Nb2WCrC2 (space group P4mm), neutral tungsten vacancy, 24-atom cell, from the pure elements by HSE06 (remark: doubtful: it includes the strain energy of another functional's geometry) -> defect formation energy 3.43 eV
TiTaCo2 (space group P4/mmm), neutral tantalum vacancy, 32-atom cell, from the pure elements by r2SCAN -> defect formation energy 3.00 eV
Ba2SrBr6 (space group P31m), neutral barium self-interstitial, 27-atom cell, from the pure elements by WC (remark: doubtful: it includes the strain energy of another functional's geometry) -> defect formation energy 1.75 eV
Ir3RhIn4 (space group I4/mmm), neutral iridium vacancy (14-fold site), 32-atom cell, from the pure elements by HSE06 (remark: doubtful: it includes the strain energy of another functional's geometry) -> defect formation energy 0.03 eV
BaPtSn3 (space group I4mm), neutral platinum vacancy, 25-atom cell, from the pure elements by r2SCAN+rVV10+SOC -> defect formation energy 2.18 eV
La3Pd8Cu (space group Cm), neutral lanthanum vacancy (next to 1 Cu, 3 La and 12 Pd), 36-atom cell, from the pure elements by r2SCAN+SOC (remark: doubtful: it includes the strain energy of another functional's geometry) -> defect formation energy 2.41 eV
InAl2N3 (space group R3), neutral aluminum vacancy (site 2 of 2), 24-atom cell, from the pure elements by PBEsol -> defect formation energy 9.50 eV
ordered Ga0.5Al0.5As (space group P3m1), neutral aluminum vacancy (site 3 of 3), 36-atom cell, from the pure elements by PET-OMat-S (machine-learned potential) -> defect formation energy 3.65 eV